DFT results

According to B2GP-PLYP-D3(BJ)//ωB97X-D3(BJ), the gas-phase dissociative electron attachment e⁻ + TiEtCl2 → TiCl2 + C2H5⁻ (remark: not checked against measurements) has a thermochemical onset at 0 K of 2.66 eV. According to r2SCAN on r2SCAN+rVV10 geometries, a C atom (in CH3; bonded to 3 H, and to Si of the surface) of reacted AlMe3 (split into C2H6AlF (with F from the slab, with no bond to the surface) and CH3 (on Si)) on β-Si3N4(0001) with 6.0 F and 6.0 NH per nm² (adsorbate coverage of 0.67 per nm²) (remark: other products may be lower) has a Bader effective charge of carbon in the ground state of -0.77 e, a Bader atomic charge q(C) in the core-hole final state, hole charge counted of -1.45 e and a ΔN_Bader of the adsorbate (core-hole state minus ground state, overestimates charge transfer) of 0.23. According to r2SCAN+rVV10//rev-vdW-DF2, the reaction Mo(C6H6)2* → Mo(cyclo[CCHCHCHCHCH])(C6H6)* + H* on Mo(110) precovered with 1.1 C6H6 per nm² (slab cell with a surface area of 1.75 nm²) (remark: the same calculation in rev-vdW-DF2 missed its lab check on clean surfaces' barriers) has an ETS − EIS, with the adsorbed reactant as initial state of 0.76 eV and a ΔETS relative to the clean surface (gas-phase reference for both) of 0.35 eV. At the RPBE//rev-vdW-DF2 level, the SiF₂I* → SiFI* + F* step on the Si-terminated PtSi(011) slab (axes b < a < c) (remark: not checked against measurements) shows a reaction energy for separately adsorbed reactants and products of -0.08 eV. At the r2SCAN+rVV10 level, one Xe atom in FSG dielectric (SiOF) with [F] = 7 at.% (Si₃₆F₈O₆₈) (static, min.-energy site, 1 cell, d(center–nearest atom) = 3.01 Å in pristine glass, min. contact d(Xe···F) = 3.14 Å) (remark: the glass is a bond-switching model) shows a QTAIM charge of Xe of 0.05 e, a largest atomic displacement u_max (glass atoms only) of 0.19 Å and an E_strain (glass) of 0.04 eV. At the TASK on r2SCAN geometries level, rhombohedral (R3m) InGaZnO₄ in which 6.25% of the In is replaced by Sc ([Sc] = 7.7×10²⁰ cm⁻³) (crystalline, separate Ga and Zn layers, periodic dopants (q = 0), undoped r2SCAN cell, w/o SOC) (remark: not checked against measurements) shows a change in VBM energy due to doping, with the host atom cores as reference of -0.002 eV, a retained spectral weight at the valence band maximum (VBM) of 100 %, a Sc character of the VBM of 0.0 %, an EC(doped) − EC(undoped) with the host cores aligned of 0.067 eV, a fraction of spectral weight preserved at the conduction band edge of 99 % and a Sc contribution to the conduction band minimum of 0.3 %. At the optB88-vdW//rev-vdW-DF2 level, the SiHF* → SiF* + H* step on the Si-terminated IrSi(011) slab (axes b < a < c) (remark: not checked against measurements) shows a reaction energy for separately adsorbed reactants and products of 0.17 eV. At the r2SCAN-D4//ωB97X-D3(BJ) level, the gas-phase dissociative electron attachment e⁻ + TaMeCl3 → TaCl3 + CH3⁻ (remark: not checked against measurements; a ground state's spin is unsure) shows a thermochemical onset at 0 K of 2.85 eV. According to HSE06 on r2SCAN geometries, an In atom (with a share of the trapped electrons; neighbours O at 2.12, 2.15, 2.20 and 2.33 Å; nearest metal In at 2.95 Å; 5.94 Å from the defect) at interstitial H (charge -1; as a hydroxyl; nearest metals Zn at 2.2 Å, Zn at 2.4 Å, In at 2.6 Å, In at 2.6 Å and In at 2.7 Å) in a-InZnO (In:Zn = 1:1) (remark: such values missed their lab check, which had only other elements; a learned potential made the glass; metals trap two of the electrons, and in HSE06 such forms are almost never as stable as charge +1; includes a lasting rearrangement of the glass) has a C_Q (e²qQ/h) of ¹¹⁵In of -110 MHz and an EFG asymmetry parameter η of 0.49. At the HISS level, interstitial hydrogen near the interface between Si₄O₅N₂ and Si(001) (2.4 Å into Si from interface 1, 2 Si bonds at q = +1, 1 Si bonds at q = -1) (remark: one site in one model; a metastable level in HSE06; its depth differs with its charge; the same calculation in HSE06 missed its lab check) shows a thermodynamic charge-state transition energy (+1/0) from the top of the silicon valence band of 1.25 eV and a thermodynamic charge-state transition energy (0/-1) from the top of the silicon valence band of 0.98 eV. At the CCSD(T)//ωB97X-D3(BJ) level, the gas-phase dissociation AlMe2(CF3) → AlMe(CF3) + CH3 (remark: not checked against measurements) shows a dissociation energy at 0 K of 3.58 eV. According to HSE06 ΔSCF on r2SCAN+rVV10 geometries, a surface Al atom (bonded to 3 O, and to C of the adsorbate; 0.5 Å above the adsorbate-free surface's top heavy atom) beside reacted ZnEt2 (split into C2H5Zn (on O) and C2H5 (on Al)) on clean α-Al₂O₃(0001) (adsorbate coverage of 0.73 per nm²) (remark: its lab check passed, but had no case like this; its calibration, in a metal, may not carry over; other products may be lower) has an Al 2p3/2 BE (vs. E_vac of the adsorbate-free surface, one-point calibration to experiment) of 77.19 eV. According to r2SCAN+rVV10, an N DB with two Si back bonds near the Si₃N₄/(001) Si interface (1.6 Å into the amorphous Si3N4 from interface 1, total charge 0, reaction: N-H + H′2 → N-H′ + HH′) (remark: one path at one site in one model; more than one step, with one saddle converged; not checked against measurements) has an ETS − [E(neutral passivated site) + E(H₂, gas)] of 2.72 eV. According to r2SCAN+rVV10, the etch step (*Si)2(*SiH)SiH + HF(g) + H2O(g) → (*Si)2SiHF + *SiH2 + H2O(g) (HF breaking the Si-Si dimer bond, with H2O as the proton's relay) on H-terminated Si(100)-(2×1), one H per dimer atom (1.18 nm² slab cell) has a Si-F separation at the saddle point (bond formed in the reaction) of 1.69 Å, an O-H separation at the saddle point (bond formed in the reaction) of 1.02 Å, a Si-H separation at the saddle point (bond formed in the reaction) of 2.15 Å, a fluorine-hydrogen distance in the transition-state geometry, for the bond that breaks of 1.48 Å, an oxygen-hydrogen distance in the transition-state geometry, for the bond that breaks of 1.04 Å and a Si···Si separation in the transition state, a bond that is broken of 3.37 Å. At the RPBE//rev-vdW-DF2 level, Al(acac) adsorbed on Ru(10-11) (acac: acetylacetonate) (remark: the same calculation in rev-vdW-DF2 missed its lab check) shows a formation energy (reference phases: Al(s), CH₄(g), H₂O(g), H₂(g)) of 4.26 eV. At the optB88-vdW//rev-vdW-DF2 level, Hf(N(CH3)2)2(NH3) adsorbed on Hf/N-terminated HfN(100) (remark: the same calculation in rev-vdW-DF2 missed its lab check; the program warned about an electronic state) shows a formation energy (reference phases: Hf(s), CH₄(g), NH₃(g), H₂(g)) of -0.14 eV. At the rev-vdW-DF2//r2SCAN+rVV10 level, the reaction [C5H4N]* + Mo(CO)6 → [C5H4N]Mo(CO)5* + CO at a full inhibitor layer of pyridine (bound by pyridine → C5H4N* + ½ H2; 4.7 per nm²), less one molecule per cell, on W (110), bare (in-plane cell area 1.48 nm²) (remark: not checked against measurements; other bonds change too) shows a reaction energy from the separated reactants to the separated products of -0.85 eV. According to r2SCAN+rVV10, AlMe3 adsorbed on α-cristobalite SiO2(101) with 4.9 Si-CH3 per nm² (molecular adsorption, coverage 0.61 nm⁻²) (remark: not checked against measurements; counts from the monomer, though the vapour can be largely dimers) has a ΔE_ads (negative means binding) of -0.42 eV. According to r2SCAN+rVV10, the removal of one surface atom as HfF4(g) on reconstruction of the F-bearing fluorinated (1̄11) facet of m-HfO₂, with 2.3 O removed per nm² and 2 F put in place of each (1.31 nm² slab cell) (remark: not checked against measurements; a rebuilt layer, which a real surface needn't reach; an upper bound) has an E_removal (easiest site found, any ligands from the surface) of 2.98 eV. According to DFT-r2SCAN, Si-site Mo at the Σ11 symmetric tilt grain boundary with (113) boundary plane and [11̄0] tilt axis in fluorite CoSi₂ (0.94 nm² per solute atom) (remark: not checked against measurements; the host has moments that may be an artifact; the fracture surfaces are metastable) has a solute-induced change in the work of separation per solute atom in the Rice-Wang model, solute staying where cleavage leaves it (negative = embrittling) of 0.54 eV, an areal change in separation energy caused by the solute, with no solute rearrangement to other sites on the fracture surface of 0.09 J m⁻² and an E(solute at its as-cleaved free-surface site) − E(solute substituted in bulk CoSi₂) of 0.27 eV. At the transition-state theory on HSE06-D3(BJ)//r2SCAN+rVV10 level, the reaction AcOH → OAc* + H* (by O-H scission; AcOH = acetic acid) on a-WO₃ surface (4.1 OH nm⁻²) representing the native oxide of tungsten (in-plane cell area 1.46 nm², pressure of the gas 10 Pa) (remark: r2SCAN+rVV10 missed its lab check on sticking probabilities; a higher saddle may lie on the way; an unconfirmed saddle; one patch of a glass that a learned potential made; with estimated vibrations) shows a log10(k/s⁻¹) from the adsorbed state at 250 °C of 5.8. According to ωB97M-V//ωB97X-D3(BJ), bond scission in a free AlH₂(NCO) molecule to form AlH₂ and NCO (remark: not checked against measurements) has a dissociation energy at 0 K of 5.38 eV. According to HSE06 on r2SCAN geometries, an O atom (neighbours Ga at 1.85 Å (which has 4 O), Ga at 1.87 Å (4 O), Zn at 2.02 Å (5 O); 2.61 Å from the defect) at interstitial H (charge 0; as H on metal; nearest metals Zn at 1.8 Å, Ga at 2.8 Å, Zn at 2.9 Å, Zn at 3.0 Å and Zn at 3.2 Å) in amorphous In-Ga-Zn oxide (In:Ga:Zn = 1:3:6) (remark: a learned potential made the glass; the structure isn't a minimum in HSE06; this form is never the stable one in HSE06) has a s-like net spin within the atom's PAW radius of 0.003 electrons and an α minus β p-electron population in the atom's PAW sphere of 0.040 electrons. At the r2SCAN-D4//ωB97X-D3(BJ) level, the gas-phase dissociative electron attachment e⁻ + ZnEt(OiPr) → ZnEt⁻ + OiPr (remark: not checked against measurements) shows a thermochemical onset at 0 K of 2.91 eV. According to r2SCAN+rVV10, HF adsorbed on hydroxylated MgO(111), with 13.1 bridging OH per nm² (molecular adsorption, coverage 1.09 nm⁻²) (remark: not checked against measurements; at best metastable, as a reacted form is lower in r2SCAN+rVV10) has a ΔE_ads (negative means binding) of -0.88 eV. At the DFT-r2SCAN level, He at an interstitial site in fcc rhodium (ground-state configuration along the migration path) (remark: the same calculation in PBEsol missed its lab check) shows a lowest principal value of the force dipole tensor (positive when it dilates the crystal) of 10.3 eV, an intermediate eigenvalue of the elastic dipole tensor (positive for lattice expansion) of 14.5 eV and a P1 (elastic dipole principal values ordered P1 ≥ P2 ≥ P3, positive for dilatation of the crystal) of 14.5 eV. According to PBEsol ΔSCF on r2SCAN geometries, B on Al's site next to interstitial H in wurtzite AlN in P63mc (charge -1, atom: Al with 1 H at 1.83 Å, 4 N at 1.90 to 1.92 Å and 1 B at 2.47 Å, 1.8 Å from the defect) (remark: such values missed their lab check, which had only other elements) has an Al 2p core-electron binding energy shift (ΔCEBE) relative to the pristine lattice of -0.43 eV. According to ωB97M-V//ωB97X-D3(BJ), the gas-phase dissociative ionization e⁻ + Hnacnac → CH3NC(CH3)CHCCH3 + NHMe⁺ (rearranged) + 2 e⁻ (parent molecule: N,N'-dimethyl-2,4-pentanediimine (enamine)) has a thermochemical onset at 0 K of 10.38 eV. According to CCSD(T)//ωB97X-D3(BJ), the gas-phase dissociative ionization e⁻ + Co(allyl)(CO) → Co(allyl)⁺ + CO + 2 e⁻ (remark: not checked against measurements) has a thermochemical onset at 0 K of 8.57 eV. According to ωB97M-V/C-PCM//B3LYP-D4, the reaction in which water, assisted by HF, cleaves the B–F bond of [B(OH)₃-F]⁻ in aqueous solution (1 M etchant, +3 explicit H2O, dissociative route) (remark: this method missed its lab check) has a maximum Gibbs energy rise from the reactants or any minimum to a later transition state at 25 °C of 35.1 kJ/mol and a decadic logarithm of the Eyring–Polanyi rate per bond in s⁻¹ at 25 °C with etchant at 1 mol dm⁻³ of 6.7. At the r2SCAN-D4/SMD//B3LYP-D4 level, the aqueous oxidation of the Si-H bond of Si(OSiH3)3-H (a cluster model of silicon's native oxide) by H2O2 with HCl (3 further explicit waters, etchant at 1 mol/L, its parts already together, an alternative to the lowest path found, one-step oxidation) (remark: this method missed its lab check) shows a maximum Gibbs energy rise from the reactants or any minimum to a later transition state at 25 °C of 75.2 kJ/mol. At the HSE06 on r2SCAN geometries level, a Ga atom (bonded to 4 O; 3.64 Å from the defect) at interstitial H (charge -1; as a hydroxyl; nearest metals Ga at 2.6 Å, In at 2.6 Å, Ga at 2.6 Å, In at 2.7 Å and Ga at 3.1 Å) in In-Ga-Zn oxide (amorphous, 2:2:1 metal atomic ratio) (remark: such values missed their lab check; a learned potential made the glass; it may ionize in a larger cell; metals trap two of the electrons, and in HSE06 such forms are almost never as stable as charge +1) shows a quadrupole interaction constant C_Q of the ⁷¹Ga nucleus of 8.7 MHz.